βII-Li₃VO₄
functional: r2SCAN meta-GGA
hole self-trapping energy: 0.62 eV
hole polaron level depth (ε_pol − E_VBM): 1.79 eV

(NH₄)₃MgZn₄In₂F₁₅ in C2, monoclinic
functional: r2SCAN meta-GGA
hole self-trapping energy: 1.40 eV
hole polaron level depth (ε_pol − E_VBM): 2.98 eV

Rb₈Al₈O₁₅(O₂) in P1, triclinic
functional: r2SCAN meta-GGA
hole self-trapping energy: 1.38 eV
hole polaron level depth (ε_pol − E_VBM): 2.88 eV

Rb₃SiH₃S₂ in I4cm, tetragonal
functional: r2SCAN meta-GGA
hole self-trapping energy: 0.61 eV
hole polaron level depth (ε_pol − E_VBM): 1.49 eV

InAlBr₄ in Pnna, orthorhombic
functional: r2SCAN meta-GGA
hole self-trapping energy: 0.82 eV
hole polaron level depth (ε_pol − E_VBM): 2.02 eV

Mg₃Zn₁₆AlO(OH)₂₀F₁₉ in P1, triclinic
functional: r2SCAN meta-GGA
hole self-trapping energy: 1.45 eV
hole polaron level depth (ε_pol − E_VBM): 3.00 eV

B5O3N3 in P-62m
functional: r2SCAN+rVV10
remark: no self-trapped carrier was found
hole self-trapping energy: 0.00 eV

Li2Sr2IF5 in P4/nmm
functional: r2SCAN+rVV10
hole self-trapping energy: 0.53 eV
hole polaron level depth (ε_pol − E_VBM): 1.53 eV
hole polaron hopping barrier: 0.00 eV